Computed values

| Compound | Case | Functional | Remark | Energy difference from the polar Pca2_1 film, E − E$_{film}$(Pca2_1) [meV per formula unit] |
|---|---|---|---|---|
| P21/c Hf$_{0.5}$Zr$_{0.5}$O$_2$ with N substituting on 3.12% of anion sites, charge-balanced by O vacancies at 1.56% site concentration | ε$_{xx}$ = ε$_{yy}$ = 0% referred to the polar phase's (111) plane, this phase's own lowest-energy orientation, one SQS realization, Hf$_{16}$Zr$_{16}$O$_{61}$N$_2$ | r2SCAN | not checked against measurements; the monoclinic phase is strongly distorted | 21.5 |
| polar orthorhombic (Pca21) ZrO2 with La on 6.25% of the cation sites and Nb on 6.25% of the cation sites | clamped to the polar phase's (001) plane at +2% biaxial strain, in its own lowest orientation, one quasi-random Zr28La2Nb2O64 cell | PBEsol | not checked against measurements | -9.2 |
| La/Nb co-substituted Pca2₁ HfO$_2$ (La on 6.25% of cation sites, Nb on 6.25% of cation sites) | ε$_{xx}$ = ε$_{yy}$ = 0% referred to the polar phase's (001) plane, this phase's own lowest-energy orientation, one SQS realization, Hf$_{28}$La$_2$Nb$_2$O$_{64}$ | r2SCAN+rVV10 | not checked against measurements | 0.0 |
| antipolar orthorhombic (Pbca) Hf0.5Zr0.5O2 with uncompensated vacancies on 1.56% of the O sites | clamped to the polar phase's (111) plane at -2% biaxial strain, in its own lowest orientation, one quasi-random Hf16Zr16O63 cell | LDA | not checked against measurements | -21.8 |